Computed values

| formula | symmetry | system | functional | percentage of magnetic-ion-derived states at the poorer edge of the DMFT gap E_g, reported as 0 if E_g is zero or set by a wide band [%] |
|---|---|---|---|---|
| SrVMnB6 | Imm2 | double counting: fixed, kelvin: 600 | PBEsol+DMFT at 600 K with a fixed double counting | 0.0 |
| Fe2Zr5H12 | No. 65 | double counting: fixed, kelvin: 600 | PBEsol+DMFT at 600 K with a fixed double counting | 0.0 |